DFT results

- Pt3Cd (Pm-3m), Ga substituting for Cd, 1 in 8: r²SCAN unit cell dimension a 3.999 Å, average distance from the dopant site to its 12 nearest neighbors 2.776 Å, atomic volume change ΔΩ/Ω$_{0}$ -0.836 %
- BaSc$_{4}$Si$_{3}$ (P4/mmm), Mn$_\text{Sc}$, 25% Mn-doped: PBE unit cell dimension a 4.524 Å, lattice constant c 8.843 Å, average distance from the dopant site to its 9 nearest neighbors 2.953 Å, atomic volume change ΔΩ/Ω$_{0}$ -5.088 %
- ordered MoS$_{0.25}$Se$_{1.75}$ (P3m1), Sb$_\text{Mo}$ (site 1 of 4), 8.33% Sb-doped: r2SCAN+D3(BJ) unit cell dimension a 3.337 Å, lattice constant c 25.68 Å, average distance from the dopant site to its 6 nearest neighbors 2.661 Å, atomic volume change ΔΩ/Ω$_{0}$ 2.553 %
- ordered Al$_{0.25}$In$_{0.75}$Se, Sn$_\text{In}$ (site 2 of 3) in a sheet, site fraction 1/9: r²SCAN unit cell dimension a 5.723 Å, unit-cell parameter b 7.996 Å, thickness t measured between outermost atomic centres 3.664 Å, average distance from the dopant site to its 4 nearest neighbors 2.775 Å, per-atom area change ΔA/A$_{0}$ 0.184 %